* CsCl-type thallium(I) bromide: HSE theoretical band gap Eg 2.59 eV [experiment: band gap = 2.68 eV (CsCl type)]
* Mo2Sc3K5S10 (C2/m): r2SCAN+rVV10 total magnetic moment per atom 0.00 μ_B/atom